First-principles data

Q: What does rev-vdW-DF2 give for the reaction Al(CH3)* + H* → Al* + CH4* on Al-terminated Ni2Al3(10-11)?
A: The Al-C distance in the transition state (breaking bond) is 2.22 Å, the C-H distance in the transition state (forming bond) is 1.50 Å, the magnitude of the transition state's imaginary frequency (rigid slab) is 1391 cm-1, the net Bader charge on the adsorbate in the transition state is -0.31 e and the zero-point correction to the forward barrier is -0.04 eV.